Simulation summary

Within r2SCAN, Cd2Hg3Te5 in I-4m2 is found to have a volume of 35.4 Å³ per atom.